Task: estimate the LDA result for Ba2SnTiO6 in Fm-3m (remark: doubtful: it includes the strain energy of another functional's geometry).
Answer: energy relative to the P4mm phase -4.25 meV atom⁻¹

Task: estimate the GGA-PBE result for cadmium silicide (CdSi2) in R-3m, #166 (remark: doubtful: it includes the strain energy of another functional's geometry).
Answer: ΔHf 0.3 eV atom⁻¹

Task: estimate the RPBE result for the Ag-Ni-Cu compound AgNiCu2 in P4mm, #99 (in the unit cell of CoNiCu2) (remark: doubtful).
Answer: electronic density of states near the Fermi level (within about 0.2 eV) 0.447 states/eV per atom

Q: What does r²SCAN give for Fe2Co3MnNi2 in Pmmm?
A: The theoretical band gap is 0.0 eV.